First-principles data

formula, system, functional, remark, increase in infrared intensity per cell (equivalent single line of the same height) [km/mol]
"O/Ru(0001) at θ = 1/4 ML, hcp hollow sites, (2×2)", "gain peak (mostly the C-H stretch of CH bonded to two C and Pt) in the infrared difference spectrum (after less before, reacting groups only, field normal to the surface, 20 cm-1 line width) of the step Pt(MeCp)Me3 → Pt(MeCp)Me2* + Me*, cell area 1.0 nm²", r²SCAN+rVV10, not checked against measurements; the product may have lower forms, 1.4
α-cristobalite SiO2(101) surface with 4.9 single silanol groups per nm², "gain peak (mostly the O-H stretch of OH bonded to Ga and Hf) in the infrared difference spectrum (after less before, reacting groups only, field normal to the surface, 20 cm-1 line width) of the step Hf-O-H* + GaMe3 → Hf-O-GaMe2* + CH4 (earlier: HfCl4 binds at O-H and loses Cl as HCl, then H2O replaces the grafted group's Cl with OH, releasing HCl (three times)), cell area 1.6 nm²", r²SCAN+rVV10, not checked against measurements; the product may have lower forms, 48
hydroxylated (-111) face of monoclinic-phase HfO2 with singly coordinated OH at 2.3 nm⁻² and bridging OH at 2.3 nm⁻², "gain peak (mostly the antisymmetric stretch of H bonded to Hf and Si; the lower in wavenumber of 2 such) in the infrared difference spectrum (after less before, reacting groups only, field normal to the surface, 20 cm-1 line width) of the step O-H* + SiH3(NSi2H6) → O-SiH3* + disilazane, cell area 1.3 nm²", r²SCAN+rVV10, not checked against measurements; the product may have lower forms, 88
β-Si3N4(0001) surface terminated with 6.0 NH2 and 6.0 NH per nm², "gain peak (mostly the bend of NH bonded to two Si) in the infrared difference spectrum (after less before, reacting groups only, field normal to the surface, 20 cm-1 line width) of the step N-H* + N-HfCl3* → (N)2HfCl2* + HCl (earlier: HfCl4 binds at N-H and loses Cl as HCl), cell area 1.5 nm²", r²SCAN+rVV10, not checked against measurements; the product may have lower forms, 5.5
Si(100)-(2×1) with the dangling bond of each dimer atom saturated by H, "gain peak (mostly the symmetric C-H stretch of CH3 bonded to N) in the infrared difference spectrum (after less before, reacting groups only, field normal to the surface, 20 cm-1 line width) of the step Si-H* + Hf(NEtMe)4 → Si-NEtMe* + HfH(NEtMe)3, cell area 1.2 nm²", r²SCAN+rVV10, not checked against measurements; the product may have lower forms, 19
"ZnO(0001) (wurtzite, hydroxylated, bridging OH 5.6/nm²)", "gain peak (mostly the bend of OH bonded to Hf and Zn) in the infrared difference spectrum (after less before, reacting groups only, field normal to the surface, 20 cm-1 line width) of the step O-H* + HfCl4 → O-HfCl3* + HCl, cell area 1.1 nm²", r²SCAN+rVV10, not checked against measurements; the slab has an unscreened polarization field; the product may have lower forms, 25